Computed values

- titanium interstitial in amorphous Al₂O₃, total charge +3, sample mean over the set of cells: DFT (r2SCAN) (remark: a learned potential made the glass) Q_Bader(Ti) at the initial minimum of the migration path 2.01 e, total spin magnetic moment at the initial NEB endpoint 1 μ_B, distance between Ti and the closest neighboring atom in the initial configuration for migration 1.94 Å, strain energy of the amorphous host at the initial state of the hop 6.11 eV
- GeSe₂ (amorphous), reaction Se-Se + H2S → Se-SH + H-Se of one molecule with one Se-Se bond, at one 2.34 Å bond picked for a low transition state and for a low product, with the attacked Se bonded to 1 Se and 1 Ge, and the leaving Se to 1 Se and 1 Ge at an angle of 101° to the bond: PBE0-D3(BJ) on r²SCAN+rVV10 geometries (remark: the same calculation in r2SCAN+rVV10 missed its lab check on reaction energies; a learned potential made the glass; counted from a lower form of the glass) product-state energy with the free molecule plus empty glass as the zero of energy (negative = more stable) -0.20 eV
- β-Si₃N₄(0001) with 6.0 NH₂/nm² and 6.0 NH/nm², band of the antisymmetric N-H stretch of weakly hydrogen-bonded NH2 bonded to Hf and Si (one mode per cell) at the reacting site before the step N-H* + N-HfCl3* → (N)2HfCl2* + HCl (earlier: HfCl4 binds at N-H and loses Cl as HCl), 1.5 nm² surface cell: DFT (PBEsol) (remark: not checked against measurements; rough, from few k-points) total in-plane IR intensity per cell (both components added) 140 km/mol
- unmodified MgO (100) surface, ordered monolayer of the thiol C4H10S (R-SH → RS* + H*, R = butyl, H* on a surface anion), packing density 4.55 molecules/nm², 2 per supercell: rev-vdW-DF2 (remark: not checked against measurements; protons moved, so the layer isn't quite the equation's product) energy of reaction per attached molecule starting from the unfunctionalised substrate and the gas (negative if downhill) -0.81 eV, reaction energy per unit area relative to the uncoated surface and gas-phase molecules (negative = favorable) -3.7 eV/nm²
- cobalt silicide CoSi (P2₁3), free-standing 1.86 nm thick (110) film, thickness 36 atomic layers, Si outermost on both faces, cuts 0.58 Å above the Co/Si layer beneath: RPBE on rescaled r²SCAN geometries (remark: functionals differ widely on its moments) g(E_F), electronic density of states per atom at the Fermi level 0.457 states/(eV atom)
- CH₃OH on the methylcyclopentadienyl-modified Ir(211) slab (initial MeCp surface density 1.6 per nm²), supercell area of 1.82 nm²: optB88-vdW//rev-vdW-DF2 (remark: the same calculation in rev-vdW-DF2 missed its lab check on clean surfaces) adsorbate binding energy (negative = attractive) -0.83 eV
- one Ne atom on free-standing graphene with a divacancy whose 4 rim atoms each carry one H, at the saddle point for passage through the sheet: r²SCAN+rVV10 maximum guest harmonic frequency in the rigid-sheet approximation 433 1/cm, frozen-sheet ν̃_harm of the 2nd highest guest mode 386 1/cm, magnitude of the imaginary frequency along the path for a fixed sheet 142 1/cm
- the reaction CCHCHCHCC* → CCHCHCHC* + C* on Rh(100): RPBE//rev-vdW-DF2 reaction barrier measured from the adsorbed reactant 1.06 eV
- amorphous InZnO_x (In/Zn = 1/5), O atom (bonded to 1 In and 3 Zn; 3.03 Å from the defect) at interstitial H (charge -1; as H on metal; nearest metals Zn at 1.7 Å, Zn at 1.7 Å, Zn at 2.6 Å, In at 2.6 Å and In at 3.3 Å): LAK on r²SCAN geometries (remark: such values missed their lab check; a learned potential made the glass; usually not the lowest form at this charge) oxygen-17 quadrupolar coupling C_Q 1.64 MHz
- zinc-blende GaAs (F-43m), Be on Ga's site next to Te on As's site, charge 0, atom: Be with 3 As at 2.26 Å and 1 Te at 2.51 Å, part of the defect: DFT (r2SCAN) Be Bader charge q (ground state) 1.54 e
- (100) silicon with a 2×1 dimer reconstruction and every dimer atom singly Br-terminated, etch step (*Si)2(*SiBr)SiBr + H2O(g) + H2O(g) → (*Si)2(*SiBr)Si(OH) + HBr(g) + H2O(g) (H2O replacing Br, with a second H2O as the proton's relay), cell area 1.18 nm²: transition-state theory on HSE06-D3(BJ)//r²SCAN+rVV10 with a ωB97M-V cluster correction (remark: r2SCAN+rVV10 missed its lab check on barriers; the products lie above the transition state) log10 of the rate constant in s⁻¹ for reaction from the adsorbed state at 25 °C -3.0, log10 of the rate constant in s⁻¹ for reaction from the adsorbed state at 250 °C 1.6, log10 of the rate constant in s⁻¹ for reaction from the adsorbed state at 600 °C 3.8
- wurtzite Al₀.₆₇Sc₀.₃₃N carrying Si on the cation sublattice at 8.33% site occupancy and C on the anion sublattice at 8.33% site occupancy, 0 GPa, one Al₂₈Sc₁₆Si₄C₄N₄₄ quasirandom supercell, spatially uniform +P to −P switching through P6_3/mmc: r²SCAN+rVV10 (remark: not checked against measurements) ferroelectric switching barrier 147.3 meV per formula unit, energy difference between the reversed and initial states at fixed dopant positions 47.1 meV per formula unit, c-axis spontaneous polarization, half the polarization change on switching 109.8 μC/cm2